## CdBeSe2 (I-42d, #122)
HSE06 results
calculated Eg: 2.79 eV

## Cd2HgS3 (Imm2)
PBEsol results
remark: without LO-TO splitting
maximum zone-center phonon frequency (no LO-TO splitting): 291 1/cm

## Zr2SSe3 (P-3m1)
rVV10 results
hole effective mass mh* harmonically averaged over directions: 0.464 m_e
VRH shear modulus G: 22.71 GPa
isotropic Young's modulus in the Voigt–Reuss–Hill (VRH) scheme: 56.25 GPa
elastic stiffness coefficient c11: 111.7 GPa
elastic stiffness coefficient c12: 24.45 GPa

## wurtzite-stannite copper zinc silicon selenide
r2SCAN results
volume: 21.1 Å^3/atom

## copper(I) tetrathiophosphate (P-43m, #215)
HSE06 results
bulk modulus: 77 GPa

## NbRhGe (F-43m, #216), ε_[110] = +1.5%, uniaxial
MACE-MPA-0 (machine-learned potential) results
E_strain: 2.249 meV per atom
uniaxial stress (tension positive): 2.659 GPa

## CsKLiSb (R3m)
HSE06 results
remark: doubtful: two programs disagree under PBEsol
volume: 42.8 Å^3/atom

## SnGe2Sb2Te6 (R3m, #160)
rVV10 results
calculated Eg: 0.00 eV